DFT results

formula & space group & case & functional & result \\
\hline
K2FeO4 & #62 & - & r²SCAN+U & shear modulus 15 GPa; Young's modulus 40 GPa \\
La2MoO6 & I-42m & (101) surface & DFT (r2SCAN) & surface energy 0.65 J/m² \\